Computed values

1. Zr2HfO6 (space group P-3m1), at 10 GPa: DFT (PBE) lowest optical-branch frequency at the BZ center (negative for an imaginary mode) 98.64 cm^-1
2. NaMgSb (space group P4/nmm), -3.6% biaxial strain in the (001) plane: SevenNet-l3i5 (machine-learned potential) lowest optical-branch frequency at the BZ center (negative for an imaginary mode) 66.16 cm^-1
3. Sr2ZrSnO6 (space group #25): MACE-MPA-0 (machine-learned potential) lowest optical-branch frequency at the BZ center (negative for an imaginary mode) 10.93 cm^-1
4. ScSbSTe2 (space group #160): optB88-vdW lowest optical-branch frequency at the BZ center (negative for an imaginary mode) 39.42 cm^-1
5. fluorite ceria: SCAN (remark: doubtful) lowest optical-branch frequency at the BZ center (negative for an imaginary mode) 261.3 cm^-1
6. ordered Mo0.5W0.5O3 (space group #123), biaxially strained by +0.5% in the (001) plane: DFT (PBEsol) lowest optical-branch frequency at the BZ center (negative for an imaginary mode) -387.4 cm^-1
7. 2H-tantalum disulfide (space group #194): r2SCAN+D3(BJ)-ATM lowest optical-branch frequency at the BZ center (negative for an imaginary mode) 19.24 cm^-1
8. ordered Hf0.5Ti0.5O2 (space group #119), biaxially strained by -1.6% in the (001) plane: MACE-MPA-0 (machine-learned potential) lowest optical-branch frequency at the BZ center (negative for an imaginary mode) -89.68 cm^-1